| Crystal | Symmetry | Method | Remark | Formation enthalpy [eV per atom] |
|---|---|---|---|---|
| Rb2V2Br5Cl | Amm2 | DFT (PBEsol) | not the ground state | -1.35 |
| SrCuPb | I41md | r²SCAN+SOC | - | -0.38 |
| ZrRuAl | #63 | MACE-MPA-0 (machine-learned potential) | - | -0.62 |
| AgCuCdSiTe4 | #82 | PET-OMat-S (machine-learned potential) | - | -0.18 |
| Al2B3P5 | Imm2 | DFT (PBEsol) | - | -0.31 |
| SnGe3C2 | #8 | mBEEF | doubtful: it includes the strain energy of another functional's geometry | 0.60 |
| Ag2GaAlO4 | I-4 | TPSS | doubtful: it includes the strain energy of another functional's geometry | -1.54 |
| TiTa2VC3 | #160 | BEEF-vdW | - | -0.60 |